CsAlTe2 [C2]
functional: LDA
electron effective mass: 0.81 m_0

MgZn3TeS2Se [Amm2]
functional: LDA
electron effective mass: 0.12 m_0

Ba4N2HBr [R-3m]
functional: GGA-PBEsol
electron effective mass: 0.72 m_0

Sr2Li2HfSe5 [C2/m]
functional: HSE
electron effective mass: 0.42 m_0

Cu2B2Te3S [C2]
functional: HSE
electron effective mass: 0.37 m_0

silver tetraiodozincate [P-42m]
functional: TM
electron effective mass: 0.25 m_0

RbK2OCl [P4/mbm]
functional: LDA
electron effective mass: 0.36 m_0

Sc3Al2N5 [Immm]
functional: GGA-PBEsol
remark: doubtful
electron effective mass: 0.34 m_0

Cd3Mg2S4Se [R3m]
functional: mBJ
electron effective mass: 0.29 m_0

ScHfTaO6 [P42nm]
functional: LDA
remark: doubtful
electron effective mass: 1.40 m_0

K2NaRhH6 [P-3m1]
functional: GGA-PBEsol
electron effective mass: 0.78 m_0

Li2YGaTe4 [I-4]
functional: LDA
electron effective mass: 0.53 m_0

LiBeZrAu [F-43m]
functional: WC
electron effective mass: 0.76 m_0

BaBi2S6 [P-31m]
functional: TASK
electron effective mass: 0.85 m_0

LiCd2AlSe4 [I-4]
functional: r²SCAN
electron effective mass: 0.19 m_0

LiAgMgSiSe3Te [P1]
functional: HISS+SOC
electron effective mass: 0.24 m_0

LiCu3TiSe4 [P-43m]
functional: r2SCAN+SOC
electron effective mass: 1.47 m_0

Na3TaSSe3 [R3m]
functional: r²SCAN
electron effective mass: 2.16 m_0

Cs2Na2OAt2 [I4/mmm]
functional: r2SCAN+D3(BJ)
electron effective mass: 0.27 m_0

Hf2SSe3 [P-3m1]
functional: SOGGA11
electron effective mass: 0.46 m_0

Zn8SeTe7 [P-4m2]
functional: r2SCAN+D3(BJ)-ATM
electron effective mass: 0.12 m_0

Ge3S2Se [Cmcm]
functional: r2SCAN+rVV10
remark: doubtful: the gap is so narrow that the bands may be inverted
electron effective mass: 0.13 m_0

FrCsAgInCl6 [F-43m]
functional: HLE16
electron effective mass: 0.40 m_0

KNbS2 [P-6m2]
functional: GGA-PBEsol
electron effective mass: 0.84 m_0

MgZn5S2Se2Te2 [C2]
functional: optB88-vdW
electron effective mass: 0.12 m_0

CsNbO3 [R3m]
functional: WC
electron effective mass: 1.59 m_0

In2Al3As3P2 [Imm2]
functional: GGA-PBEsol
electron effective mass: 0.12 m_0

BeMg4SSe4 [R3m]
functional: GGA-PBEsol
electron effective mass: 0.20 m_0

Sn3SiO8 [R-3]
functional: optB86b-vdW
electron effective mass: 0.19 m_0

aluminum niobate [F-43m]
functional: GGA-PBEsol
electron effective mass: 2.28 m_0

W2Mo2Te5Se3 [Pm]
functional: SOGGA
electron effective mass: 0.54 m_0

K2MgGeCl6 [R-3]
functional: GGA-PBEsol
electron effective mass: 0.53 m_0